First-principles data

Formula  System  Theory  Remark  Result
the aqueous cleavage of the Sc-O bond of Sc(OH)2(H2O)-OSc(OH)2(H2O) (a cluster model of Sc2O3) by H2O2 (keeping its O-O bond)  3 further explicit waters, etchant at 1 mol/L, a path on which the metal first binds the new group  LC-ωPBE-D3(BJ)/SMD//B3LYP-D4  this method missed its lab check; includes the metal's uptake of water; the metal may hold too few waters; forms with a further bridge, which can be much lower, were left out  Gibbs free energy of the reactant complex relative to the separated reactants at 25 °C -61.1 kJ/mol; G_rel of the 1st TS (forming Sc–O bond, 25 °C, zero at separated reactants) -41.8 kJ/mol; Gibbs free energy of the first intermediate (bond intact, new non-water ligand on the metal) relative to the separated reactants at 25 °C -64.9 kJ/mol; ΔG of the second intermediate vs. separated reactants (bond intact, new ligand other than H2O on the metal, 25 °C) -75.2 kJ/mol; Gibbs free energy of TS3 (Sc-O bond cleavage) relative to the separated reactants at 25 °C -34.1 kJ/mol; relative free energy of the product complex (PC) at 25 °C, with the sum of the isolated reactants set to zero -51.2 kJ/mol
OH⁻-induced Si–Si cleavage of SiH(SiH3)2-SiH3 in water (cluster model for Si)  1 extra explicit H2O, etchant concentration 1 mol/L, stepwise via adduct  ωB97M-V/SMD//B3LYP-D4  this method missed its lab check; with so few waters the separated reactants lie too high, so the etchant seems too reactive  Gibbs free energy of the reactant complex relative to the separated reactants at 25 °C 27.5 kJ/mol; G_rel of the 1st TS (forming Si–O bond, 25 °C, zero at separated reactants) 32.1 kJ/mol; Gibbs energy change from the separated reactants to the first intermediate (adduct) at 25 °C 7.1 kJ/mol; G(TS2) − G(separated reactants) for the Si–Si bond-breaking step at 25 °C 24.4 kJ/mol; free energy of intermediate 2, with the bond cleaved and a new group on the centre, relative to the isolated reactants at 25 °C 15.5 kJ/mol; G_rel of the 3rd TS (H transfer, T = 25 °C, zero at separated reactants) 19.1 kJ/mol
oxidative attack of HOCl on the Si–Si bond of Si(SiH3)(OH)2–SiH3 (a cluster representing silicon) in water  +3 explicit H2O, 1 M etchant, 1-step oxidation  ωB97M-V/SMD//B3LYP-D4  this method missed its lab check  Gibbs free energy of the reactant complex relative to the separated reactants at 25 °C 22.1 kJ/mol; Gibbs energy of the transition state relative to the separated reactants (2 Si-O bonds form, Si-Si breaks, O-Cl breaks and 2 H transfers, 25 °C) 74.0 kJ/mol; relative free energy of the product complex (PC) at 25 °C, with the sum of the isolated reactants set to zero -464.3 kJ/mol
the aqueous oxidation of the Ge-Si bond of Ge(OH)3-SiH3 (a cluster model of SiGe) by peracetic acid with HF  3 further explicit waters, etchant at 1 mol/L, its parts already together, multistep oxidation  PBE0-D3(BJ)/SMD//B3LYP-D4  this method missed its lab check  Gibbs free energy of the reactant complex relative to the separated reactants at 25 °C 16.9 kJ/mol; G_rel of the 1st TS (forming Ge–F bond, 25 °C, zero at separated reactants) 53.1 kJ/mol; Gibbs energy change from the separated reactants to the first intermediate (adduct) at 25 °C 36.4 kJ/mol; Gibbs energy of the second transition state relative to the separated reactants (Si-F forms and Ge-F breaks, 25 °C) 63.0 kJ/mol; ΔG of INT2 relative to the separated reactants (bond intact, 25 °C) 42.8 kJ/mol; Gibbs energy of the third intermediate relative to the separated reactants (with the bond whole, 25 °C) 40.0 kJ/mol